* t-phase (P42/nmc) HfO2 with Sn dopants on 3.12% of cation sites and non-charge-compensating vacancies on 3.12% of O sites, cell and ions relaxed to zero stress, single Hf31SnO62 SQS cell: HSE06 on r2SCAN+rVV10 geometries (remark: not checked against measurements) highest filled level relative to the polar Pca21 phase's (aligned at the anions) 0.38 eV, lowest empty level relative to the polar Pca21 phase's (aligned at the anions) 0.48 eV
* β-Si3N4(0001) surface with 6.0 NH2 and 6.0 NH groups per nm², surface N atom (bonded to 2 H and Si, and to Al of the adsorbate; donating 2 H bonds to N; 0.1 Å below the adsorbate-free surface's top heavy atom) beside intact adsorbed AlCl3, adsorbate coverage of 0.67 per nm²: r2SCAN on r2SCAN+rVV10 geometries Bader charge of N (ground state) -1.79 e, Bader charge of N (with the core hole, counting its charge) -1.53 e
* ZrO2 (space group P42/nmc), Re on Zr's site, with the pure elements as reservoirs: hybrid DFT (HSE06) (remark: a hybrid suits this metal reservoir poorly; not checked against measurements) formation energy with Fermi level in mid gap 7.38 eV, most stable charge with Fermi level in mid gap 1 e, formation energy with Fermi level at valence band top (charge +3) -0.58 eV, formation energy with Fermi level at valence band top (charge +2) 1.69 eV, formation energy with Fermi level at valence band top (charge +1) 4.51 eV, formation energy with Fermi level at valence band top (charge 0) 8.40 eV
* short-circuited thin-film capacitor of (001)-oriented P4mm PbZr0.5Ti0.5O3 contacted by the SrO planes of two SrIrO3(001) electrodes, 17 cation planes thick, ending in (Zr,Ti)O2, ordered alloy, cubic perovskite SrIrO3 strained to fit the film, abrupt single-domain model, at the interface that the polarization points away from: r2SCAN+rVV10 (remark: not checked against measurements) distance from the film's outermost cations to the electrode's first plane 2.12 Å, buckling of the electrode's first plane 0.31 Å, Bader charge of the nearer half of the electrode 2.30 e/nm², mean Bader charge of the film's outermost O -1.33 e, greatest height of the film's O beyond its outermost cations 0.31 Å
* cubic Ir (space group Fm-3m), freestanding NW (wire axis ∥ [111], D = 0.92 nm), 31-atom repeat unit: DFT (r2SCAN) (remark: magnetic here, unlike the bulk, perhaps spuriously) mean change in bond length on relaxing from the ideal cut -2.0 %, largest distance between nuclei across the wire 8.0 Å
* c-Si, substitutional vanadium impurity, each chemical potential set to the energy per atom of the pure element: r2SCAN with HSE06 band edges (remark: not checked against measurements) formation energy with Fermi level in mid gap 2.49 eV, most stable charge with Fermi level in mid gap -1 e
* excess oxygen atom in a-Ta4N, mean across simulation boxes, uncorrected for zero-point motion: DFT (r2SCAN) (remark: not checked against measurements; a most stable site has a host atom moved to another place, and a lower one may have been missed; a learned potential made the glass) solution energy at the most stable site (per atom, from triplet O2 gas) -4.36 eV
* the gas-phase protolysis MoOF4 + N2H4 → MoO(NH2NH)F3 + HF: transition-state theory with Eckart tunneling on ωB97M-V//ωB97X-D3(BJ) (remark: this method missed its lab check on rates) log10 of the rate constant in cm³ molecule⁻¹ s⁻¹ (100 °C, high-pressure limit) -14.9, log10 of the rate constant in cm³ molecule⁻¹ s⁻¹ (200 °C, high-pressure limit) -14.8, log10 of the rate constant in cm³ molecule⁻¹ s⁻¹ (300 °C, high-pressure limit) -14.8, log10 of the rate constant in cm³ molecule⁻¹ s⁻¹ (400 °C, high-pressure limit) -14.7
* the aqueous cleavage of the Ge-H bond of Ge(GeH3)2(SiH3)-H (a cluster model of SiGe) by F⁻, 3 further explicit waters, etchant at 1 mol/L, direct path with no adduct: ωB97M-V/C-PCM//B3LYP-D4 (remark: this method missed its lab check; ωB97M-V's barriers for Ge and SiGe are far above those from measured etch rates) Gibbs energy barrier at 25 °C (largest rise from the reactants or any minimum reached first) 176.3 kJ/mol, log10 of the Eyring rate per bond in s⁻¹ (25 °C, 1 mol/L of etchant) -18.1
* polar orthorhombic (Pca21) Hf0.5Zr0.5O2 with Ti on 6.25% of the cation sites, (001) film at +1% biaxial strain, one quasi-random Hf15Zr15Ti2O64 cell, single domain, axis 1 the long one and 3 along the polarization as counted from fluorite: DFT (PBEsol) (remark: not checked against measurements) piezoelectric constant d33,f of a clamped film (along its normal) -6.17 pm/V
* low-density amorphous structure of InGaZnO4 at 4.75 grams per cubic centimetre, In atom (bonded to 4 O and 1 H; to 4 O without the defect; 1.98 Å from the defect) at an O vacancy holding two H (charge +2; as one H on metal and a hydroxyl; the missing O was bonded to 2 In and 1 Ga; nearest metals Ga at 1.7 Å, In at 2.0 Å, In at 2.3 Å, In at 3.6 Å and Zn at 4.6 Å): HSE06 on r2SCAN geometries (remark: such values missed their lab check, which had only other elements; a learned potential made the glass) quadrupole coupling C_Q of ¹¹⁵In 196 MHz
* one Co atom on free-standing pristine monolayer 1H-WSe2, at 6% biaxial tension: HSE06+rVV10 on r2SCAN+rVV10 geometries (remark: not checked against measurements; may not be converged; assumes that the spin changes freely) barrier to pass through the sheet from its deepest site 1.33 eV
* second transition state in the aqueous cleavage of the Si-Si bond of Si(OH)-Si across the dimer of a nine-atom cage cut from Si(100) and capped with H (a cluster model of silicon) by HF, 3 further explicit waters, etchant at 1 mol/L, associative path; at this point: Si-Si breaks: ωB97M-V/SMD//B3LYP-D4 Si-Si Wiberg bond order (bond to the leaving group) 0.20, intrinsic atomic orbital charge on the central Si 1.04 e, intrinsic atomic orbital charge on the leaving Si -0.40 e
* reaction of adsorbed Ru(CH3CH(CH2)CH3)F4 with adsorbed H to give adsorbed RuF4 and CH3CH(CH3)CH3 on Al-terminated RuAl(100): r2SCAN+rVV10//rev-vdW-DF2 (remark: this method puts whole depositions too far uphill) reaction energy (each species adsorbed separately) -0.54 eV
* clean m-HfO2(-111), N atom (bonded to 3 H, and to Hf of the surface; donating an H bond to O) of intact adsorbed NH3, adsorbate coverage of 0.76 per nm²: r2SCAN ΔSCF on r2SCAN+rVV10 geometries (remark: not checked against measurements) core-level N 1s binding-energy shift (relative to N bonded to 3 H in gaseous NH3) 0.17 eV, initial-state part of the N 1s shift (relative to N bonded to 3 H in gaseous NH3) 2.02 eV, final-state (screening) part of the N 1s shift (relative to N bonded to 3 H in gaseous NH3) -1.85 eV
* amorphous gallium-zinc oxide (5:1 Ga:Zn), O atom (bonded to 2 Ga; 3.75 Å from the defect) at interstitial H (charge +1; as a hydroxyl; nearest metals Ga at 2.5 Å, Zn at 2.6 Å, Ga at 2.8 Å, Ga at 3.4 Å and Zn at 3.5 Å): HSE06 on r2SCAN geometries (remark: such values missed their lab check; a learned potential made the glass; includes a lasting rearrangement of the glass) quadrupole coupling C_Q of ¹⁷O -5.41 MHz
* cubic W (space group Im-3m), off-center substitutional C at the W site: LAK + defect scattering theory (remark: spin-orbit coupling would change it) residual resistivity in the dilute limit 17.5 μΩ cm per at.%
* clean molybdenum (110) surface, reaction MoCl5 → MoCl4* + Cl* at a full inhibitor layer of C6H6 (bound by C6H6 → C6H5* + ½ H2; 2.6 per nm²), 1.54 nm² supercell, gas pressure 10 Pa: transition-state theory on rev-vdW-DF2//r2SCAN+rVV10 (remark: not checked against measurements; an upper limit; other bonds change too; the adsorbed precursor is ionized, so this holds only at about one per cell; the inhibitors move aside, over an unknown barrier; with estimated vibrations) log10 of the net rate per site in s⁻¹, ignoring competing reactions (250 °C) 4.1, log10 of the net rate per site in s⁻¹, ignoring competing reactions (400 °C) 4.1, log10 of the net rate per site in s⁻¹, ignoring competing reactions (550 °C) 3.8
* SiHCl2 adsorbed on Si-terminated TiSi2(111) (Strukturbericht C54): RPBE//rev-vdW-DF2 (remark: the same calculation in rev-vdW-DF2 missed its lab check) formation energy (against HCl(g), SiH4(g) and H2(g)) -1.38 eV
* formation of trigonal bipyramidal [Hf(NH3)(OH)4] (singlet) from distorted octahedral [Hf(NH3)(OH)4(H2O)] (singlet) in water, water gained or lost referenced to the liquid: PBE0-D3(BJ)/SMD//B3LYP-D4 with no outer waters (remark: not checked against measurements) standard Gibbs energy change at 25 °C 5.9 kJ/mol
* polar orthorhombic (Pca21) HfO2 with Si on 6.25% of the cation sites, (111) layer under equibiaxial strain of +2%, one Hf30Si2O64 special quasi-random cell, domain-wall-free polarization reversal through the tetragonal phase: r2SCAN+rVV10 (remark: the polar phase is strongly distorted; the tetragonal structure is distorted) mean travel of the anions relative to the cations 0.373 Å, effective charge of an anion over its travel -1.90 e
* MgO (space group Fm-3m): r2SCAN + Boltzmann transport (3- and 4-phonon and isotope scattering) (remark: not checked against measurements) lattice thermal conductivity at 200 K 88.4 W/(m K), lattice thermal conductivity at 300 K 53.8 W/(m K), lattice thermal conductivity at 400 K 38.4 W/(m K), lattice thermal conductivity at 600 K 23.7 W/(m K); vs experimental value: thermal conductivity = 36 W/(m K) (cubic)
* cleavage of fluorine from surface-bound SiHF, with SiH and F both staying adsorbed, on TaSi2(10-12) terminated by silicon: harmonic transition-state theory on optB88-vdW//rev-vdW-DF2 (remark: the same calculation in rev-vdW-DF2 missed its lab check on barriers; the surface itself rearranges) log10 of the forward rate constant in s⁻¹ (200 °C) 6.0, log10 of the forward rate constant in s⁻¹ (300 °C) 7.2, log10 of the forward rate constant in s⁻¹ (400 °C) 8.1, log10 of the backward rate constant in s⁻¹ (300 °C, per site at unit coverages) 7.7
* reaction Ni(iPr-dad)2(g) + SiHCl3(g) + H2(g) → NiSi(s) + 2 CH3C(CH2)NH2(g) + 2 CH2CNH(g) + 3 C2H4(g) + 3 HCl(g), iPr-dad: 1,4-diisopropyl-1,4-diazabutadiene: optB88-vdW//rev-vdW-DF2 (remark: this method missed its lab check, putting depositions too far uphill) electronic reaction energy 7.90 eV, reaction free energy with each gas at 1 bar (200 °C) 1.48 eV, reaction free energy with each gas at 1 bar (300 °C) 0.26 eV, reaction free energy with each gas at 1 bar (400 °C) -0.95 eV
* the reaction CH3CH(CH)NC(CH3)NCH(CH2)CH3* → CH3CH(CH)NC(CH3)NCH(CH)CH3* + H* on Co(0001): RPBE//rev-vdW-DF2 (remark: not checked against measurements) reaction energy (each species adsorbed separately) -0.14 eV
* the gas-phase addition MoO2F2 + SiH4 → MoO(SiH3)(OH)F2: PW6B95-D3(BJ)//ωB97X-D3(BJ) (remark: not checked against measurements) activation enthalpy at 298 K (from separated reactants, singlet path) 159.9 kJ/mol
* wurtzite AlN with Sc on 50% of the cation sites, (0001) film at -3% biaxial strain, one quasi-random Al24Sc24N48 cell, single domain: DFT (r2SCAN) (remark: not checked against measurements) elastic constant C11 298 GPa, elastic constant C12 163 GPa, elastic constant C13 139 GPa, elastic constant C33 202 GPa, elastic constant C44 84 GPa
* the gas-phase dissociative electron attachment e⁻ + IrF(NH2) → Ir(NH2)⁻ + F: CCSD(T)//ωB97X-D3(BJ) (remark: not checked against measurements; a ground state's spin is unsure) thermochemical threshold energy at 0 K 3.65 eV
* hydrolysis of the Si-H bond of Si(GeH3)(SiH3)(OH)-H (SiGe cluster model) in water, +3 explicit H2O, pure H2O, direct, no adduct: LC-ωPBE-D3(BJ)/SMD//B3LYP-D4 (remark: this method missed its lab check) Gibbs energy barrier at 25 °C (largest rise from the reactants or any minimum reached first) 107.2 kJ/mol, log10 of the Eyring rate per bond in s⁻¹ (25 °C, in pure water) -6.0
* antipolar orthorhombic (Pbca) ZrO2 with B on 6.25% of the cation sites and compensating vacancies on 1.56% of the O sites, stress-free, one quasi-random Zr30B2O63 cell: HSE06 on r2SCAN+rVV10 geometries (remark: not checked against measurements) highest filled level relative to the polar Pca21 phase's (aligned at the anions) 0.02 eV, lowest empty level relative to the polar Pca21 phase's (aligned at the anions) -0.13 eV
* the gas-phase dissociative electron attachment e⁻ + SnH2(CO) → SnH2⁻ + CO: ωB97M-V//ωB97X-D3(BJ) (remark: not checked against measurements) thermochemical threshold energy at 0 K -0.75 eV
* Pb on Se's site in free-standing monolayer 2H-WSe2: rev-vdW-DF2 (remark: such values missed their lab check) transition level above valence band (-1/-2) 2.06 eV, transition level below conduction band (-1/-2) -0.46 eV, transition level relative to the vacuum level (-1/-2) -3.26 eV